DFT results

compound & space group & method & ΔHf [eV per atom] \\
\hline
PdSeI & P42/mmc & optB86b-vdW & -0.26 \\
Ga2FeSe4 & P-42m & r2SCAN & -0.62 \\